Ta2CoAl3 (space group P63/mmc), neutral Al vacancy, 36-atom cell
functional: r2SCAN meta-GGA
mean outward shift of the defect site's first shell of neighbours: -0.118 Å
largest shift of a host atom: 0.179 Å

Pd7In (space group I4/mmm), (100) surface, 9.8 Å film
functional: vdW-DF-cx
density of states within about 0.2 eV of the Fermi level: 1.306 states/eV per atom

Cd4ZnSTeSe3 (space group C2)
functional: DFT-LDA
remark: doubtful: it includes the strain energy of another functional's geometry
energy of mixing from Cd4ZnSTe4 and Cd4ZnSSe4 in the Imm2 structure: 4.676 meV/atom

Sn$_{2}$InSb (space group No. 122), (110) surface, 4.6 Å thick
functional: HSE06 hybrid DFT
electron affinity: 4.11 eV